| crystal | theory | remark | hole barrier height [eV] |
|---|---|---|---|
| interface between Ta3La and a-SiO2 | r2SCAN with HSE06 band edges | a learned potential made the glass; doubtful | 6.02 |
| Pt3Ag on amorphous Al2O3 | r2SCAN with HSE06 band edges | a learned potential made the glass; doubtful | 3.54 |
| interface between Hf3Mo and a-HfO2 | r2SCAN with HSE06 band edges | a learned potential made the glass; doubtful | 4.36 |
| interface between Zn3Sn and a-HfSiO4 | r2SCAN with HSE06 band edges | a learned potential made the glass; doubtful | 4.46 |
| interface between HfOs and a-SiO2 | r2SCAN with HSE06 band edges | a learned potential made the glass; doubtful | 5.38 |
| interface between Hf3Zr and a-Al2O3 | r2SCAN with HSE06 band edges | a learned potential made the glass; doubtful | 4.77 |
| interface between Bi3Pt and a-SiO2 | r2SCAN with HSE06 band edges | a learned potential made the glass; doubtful | 5.27 |
| interface between BeNb and a-HfO2 | r2SCAN with HSE06 band edges | a learned potential made the glass; doubtful | 4.26 |